Calculated properties

We ran r²SCAN+rVV10 on 1-octanethiol adsorbed on bare Cu(111) surface (1.48 nm² surface unit cell) and found that its shortest distance from the molecule's S to the surface's Cu is 2.34 Å and its net Bader charge of the adsorbed molecule is 0.02 e.